DFT results

r2SCAN on HSE06 geometries run on monoclinic O2Zr in P21/c, #14, pair made of oxygen-site chlorine and a fluorine interstitial defect, charge -1, spin 1/2, on the O site with 3 Zr at a mean 2.09 Å, about C1 symmetry, nucleus: Cl with 4 Zr at 2.48 to 2.85 Å, 5 O at 2.54 to 2.82 Å and 1 F at 2.55 Å, part of the defect, 2.48 Å from the atom with the most spin (remark: the isotropic part lacks core polarization; in a test radical the isotropic part was over 25% off the all-electron value) finished: Fermi contact term for ³⁵Cl = -2.90 MHz, ³⁵Cl dipolar hyperfine constant T (A∥ = a_iso + 2T) = -0.30 MHz